Computed values

The reaction O-H* + AlMe3 → O-AlMe2* + CH4 (first ligand exchange) on Si(100)-2×1 saturated with coadsorbed OH and H (one pair per dimer, all OH on one side of the row) (cell area 1.18 nm²) was studied in rev-vdW-DF2//r2SCAN+rVV10 (remark: not checked against measurements), where its reactant E_ad (negative for exothermic adsorption) equals -1.21 eV, its energy of the separated products relative to the separated reactants equals -2.31 eV, its ΔE from infinitely separated reactants to infinitely separated products for the best of the sites tested equals -2.45 eV, its energy of reaction with all products still adsorbed, relative to the isolated reactants equals -2.47 eV and its energy required to desorb the gaseous product equals 0.16 eV.
The etch step (*O)3Si(SH) + H2O(g) → (*O)3Si(OH) + H2S(g) (H2O replacing SH) on OH-terminated SiO2(101) (α-cristobalite, single silanols, 4.9 OH nm⁻²) (cell area 1.63 nm²) was studied in RPBE//r2SCAN+rVV10 (remark: not checked against measurements), where its initial-state adsorption energy E_ad (negative for binding) equals -0.41 eV, its energy of the separated products relative to the separated reactants equals -0.52 eV, its reaction energy ΔE_r (free reactants to adsorbed products, desorption excluded) equals -0.61 eV and its E_des of the gaseous product equals 0.09 eV.